Q: What does optB88-vdW//r2SCAN+rVV10 give for the reaction Hf(NEtMe)4 → C12H31HfN4* + H* (by C-H scission; Hf(NEtMe)4 = tetrakis(ethylmethylamido)hafnium) on clean W(110) surface (surface cell area 1.13 nm²) (remark: not checked against measurements)?
A: The reaction energy (from the separated reactants to the adsorbed products) is -3.85 eV.

Task: estimate the rev-vdW-DF2 result for the reaction CH2CNHC* → CH2CNC* + H* on Co/Si-terminated CoSi(100) (remark: not checked against measurements).
Answer: reaction energy (each species adsorbed separately) -0.20 eV

Q: What does optB88-vdW//rev-vdW-DF2 give for the reaction Ir(cyclo[CCH2CH2CHCHCH2CH2CH])(MeCp)* → Ir(MeCp)* + cyclo[CCH2CH2CHCHCH2CH2CH]* on Ir(111) (remark: this method puts whole depositions too far uphill)?
A: The reaction energy (each species adsorbed separately) is 0.09 eV.

Q: What does optB88-vdW//r2SCAN+rVV10 give for the reaction C6H5* + H2 → C6H6 + H* at a full inhibitor layer of benzenethiol (bound by PhSH → C6H5* + S* + ½ H2; 2.0 per nm²) on clean Mo(110) surface (surface cell area 1.54 nm²) (remark: r2SCAN+rVV10 missed its lab check on layers' densities and losses)?
A: The reaction energy (from the separated reactants to the adsorbed products) is -1.70 eV, the reaction energy (from the separated reactants to the separated products) is 0.33 eV and the desorption energy of the gaseous product is 2.03 eV.